DFT results

RuPt in P-6m2, +3% biaxial strain in the (11-20) plane | DFT-PBEsol | average DOS within approximately ±0.2 eV of the Fermi level: 1.503 states/eV per atom | mean carrier speed at the Fermi energy: 3.456 10⁵ m/s | elastic strain energy: 37.52 meV per atom | average in-plane stress (σ$_{xx}$ + σ$_{yy}$)/2 (tensile > 0): 14.01 GPa